Simulation summary

According to r²SCAN+rVV10, Ge2 La3 Rh3 Si1 [No. 59] (no spin) has a ΔH_f of -0.98 eV/atom.
According to r2SCAN meta-GGA, Si: the Si(001) surface with 3 N and 2 H added, structure c21138 has an energy change from the start of -3.00 eV.
According to r2SCAN meta-GGA, the (0001) surface of K2Pd3Ge [R-3m] has a surface energy per unit area of 0.51 J m⁻².
According to HSE06 momentum matrix elements and transition energies, Hg in Al14Ga19In3N36 has a radiative electron capture coefficient of 0.533 10⁻¹³ cm³/s.
According to r2SCAN meta-GGA, a neutral Si vacancy in LiSiBO4 [Pc] has a total magnetic moment difference (cell with one vacancy minus perfect cell) of 0.00 Bohr magnetons.
According to our DFT code (PBEsol), SiC: 4H-SiC with 2 C and 3 O added, in charge state −1, structure cd4cda has an energy change from the start of -4.22 eV.
According to VASP (r²SCAN), Si:Al ([Al] = 1.5×10¹³ cm⁻³, strain ε = +0.42%) (remark: the next with an even envelope) has a level spacing ΔE (ground to next level) of 30.5 meV.
According to r²SCAN+rVV10, La1 Ni1 Si1 [No. 129] has a magnetic moment per atom of 0.00 μ_B/atom.
At the r2SCAN meta-GGA level, Co1 Fe1 Pr2 Si6 [No. 99] shows a volumetric mass density of 5.68 g/cm^3, a signed distance to the hull of all other phases (positive above) of 42 meV per atom and a D(E_F) of 0.32 per eV per atom.
According to r2SCAN meta-GGA, Ba1 Ge2 Na1 O7 Sc1 [No. 2] has a ΔH_f of -2.57 eV/atom.
According to HSE06 hybrid DFT, Cl1 Ga1 [No. 12] has a computed E_g (direct) of 1.34 eV.
According to r²SCAN+U, scaled to measurement, In1 Mo2 O8 Rb1 [No. 164] has a Mn⁴⁺ R-line energy (r²SCAN+U) of 1.79 eV.